At the HSE06 level, Nb5V (C2/m) shows a density of states within about 0.2 eV of the Fermi energy of 1.111 states/eV per atom.

At the BLYP level, Ni₅Ag (P4/mmm, tetragonal) shows a density of states within about 0.2 eV of the Fermi energy of 1.582 states/eV per atom, a DOS spin polarization near EF of -76.17 % and a largest single-site spin moment (m_max) of 0.655 μB.

At the HSE06 level, YAu₄Ag₂ (I4/mmm, tetragonal) shows a density of states within about 0.2 eV of the Fermi energy of 0.440 states/eV per atom.

According to LDA, Ga₄NAs₃ (Pmm2, orthorhombic) has a density of states within about 0.2 eV of the Fermi energy of 0.036 states/eV per atom.

At the r2SCAN level, ordered Zn₀.₇₅Cd₀.₂₅ (Pm3̄m, cubic) shows a density of states within about 0.2 eV of the Fermi energy of 0.307 states/eV per atom, a directionally averaged bare plasma frequency of 11.31 eV and a ρ × λ (directional average) of 6.228 10⁻¹⁶ Ω m².

At the r2SCAN level, SrCaAu₂Al₂ (P3̄m1, trigonal) shows a density of states within about 0.2 eV of the Fermi energy of 0.557 states/eV per atom, a directionally averaged bare plasma frequency of 4.934 eV, an ab-plane unscreened plasma frequency of 5.614 eV, a free-carrier plasma energy in the c direction of 3.160 eV, a ρ × λ (directional average) of 14.30 10⁻¹⁶ Ω m² and a (ρλ)_ab of 11.41 10⁻¹⁶ Ω m².

According to PBEsol, MgMnNi4Au2N2 (I4/mmm) (-3% biaxial strain in the (100) plane) (remark: not the ground state) has a density of states within about 0.2 eV of the Fermi energy of 0.472 states/eV per atom, a DOS spin polarization near EF of 2.28 %, a largest single-site spin moment (m_max) of 2.665 μB, an elastic strain energy of 20.45 meV atom⁻¹ and an average in-plane normal stress (+ tensile, − compressive) of -10.10 GPa.

At the LDA level, Pd₃PtSn₄ (Pm, monoclinic) shows a density of states within about 0.2 eV of the Fermi energy of 0.263 states/eV per atom.

According to PBEsol+SOC, ZrCo₃B (Pm3̄m, cubic) has a density of states within about 0.2 eV of the Fermi energy of 0.248 states/eV per atom.

In the lab, Mn0.50Zn0.50 (alloy, β1, CsCl type, Pm-3m) shows an ordered moment of 3.4 μB (for Mn, canted, total Mn moment, neutron diffraction). According to r2SCAN, CsCl-type ZnMn has a density of states within about 0.2 eV of the Fermi energy of 0.495 states/eV per atom, a mean Fermi velocity ⟨vF⟩ of 6.210 10⁵ m/s, a DOS spin polarization near EF of -42.42 % and a largest single-site spin moment (m_max) of 3.888 μB.

According to PBEsol, Ca2Mg3Zn (R-3m) has a density of states within about 0.2 eV of the Fermi energy of 0.693 states/eV per atom, a directionally averaged bare plasma frequency of 5.157 eV, an ab-plane unscreened plasma frequency of 5.070 eV, a free-carrier plasma energy in the c direction of 5.328 eV, a ρ × λ (directional average) of 11.91 10⁻¹⁶ Ω m² and a (ρλ)_ab of 12.27 10⁻¹⁶ Ω m².

At the PBEsol level, Ru₂Al₃ (I4/mmm, tetragonal) ([100]–[001] shear strain: +3.38%) shows a density of states within about 0.2 eV of the Fermi energy of 0.280 states/eV per atom, an elastic strain energy of 5.801 meV atom⁻¹ and a shear component of the stress tensor of 4.046 GPa.